Simulation summary

Crystal  Symmetry  Case  Method  Remark  Estimated mean separation of thermally excited kinks (25 °C, independent-kink approximation) [nm]  Estimated mean separation of thermally excited kinks (200 °C, independent-kink approximation) [nm]
Cu  Fm-3m, No. 225  kink in the [011]-directed step bounding the (100) terrace, calculated on vicinal (29 -5 3) with 9.1 Å wide terraces and a kink–kink distance of 10.1 Å, no reconstruction  GGA-PBEsol  the same calculation in r2SCAN+rVV10 missed its lab check; not converged with the slab's thickness or the k-mesh  33  4.4